{"compound": "Ru", "space_group": "P63/mmc", "system": "Pd on Ru's site at the coherent twin boundary on (10-12)", "method": "RPBE on r2SCAN geometries", "remark": "not checked against measurements", "segregation energy (on the tighter site in the fault plane, negative if bound) [eV]": 0.081, "segregation energy (on the lowest site near the fault, negative if bound) [eV]": -0.282}
{"compound": "cubic Cu", "space_group": "Fm-3m", "system": "Cr_Cu at the ESF on the (111) plane", "method": "RPBE on r2SCAN geometries", "remark": "not checked against measurements", "segregation energy (on the site nearest the fault plane, negative if bound) [eV]": -0.006}